Simulation summary

With AM05, we obtain for hafnium replacing titanium in tetragonal YTi2Co3 intermetallic in P4/mmm, No. 123 (1/8 substitution) (remark: doubtful: it includes the strain energy of another functional's geometry) an energy of substitution of 0.9 eV.